Computed values

* SnLa<sub>2</sub>SrO<sub>6</sub> in R3, R3 order with 40% unlike pairs: AM05 (remark: doubtful: it includes the strain energy of another functional's geometry) energy relative to the R3 order with 71% unlike pairs 10.15 meV/atom